First-principles data

According to r²SCAN, an F-decorated O vacancy near the Al2O3 interface on the As-terminated In0.5Ga0.5As(001) surface (2.8 Å into the amorphous Al2O3 from interface 1, the upper (001) face of In0.5Ga0.5As terminated in arsenic, against Al2O3) (remark: one site in one model; not checked against measurements) has a binding energy of F referenced to interstitial F (4.9 Å into the amorphous Al2O3), Fermi energy at the VBM of In0.5Ga0.5As, positive = bound of 1.74 eV, a F binding energy, E_F at the center of the In0.5Ga0.5As band gap, reference interstitial F 4.9 Å into amorphous Al2O3, positive when bound of 1.55 eV and a F binding energy, E_F at the bottom of the In0.5Ga0.5As conduction band, reference interstitial F 4.9 Å into amorphous Al2O3, positive when bound of 1.36 eV.